Computed values

According to r2SCAN+D3(BJ), Sn9Se16Cl2 (C2/m) (middle pair) (remark: doubtful) has a pair binding energy (negative = bound) of 0.098 eV.
At the PW91 level, the (110) face of cubic BiInIr (F-43m, no. 216) (6.8 Å film) (remark: doubtful: it includes the strain energy of another functional's geometry) shows a surface energy of 0.71 J/m^2.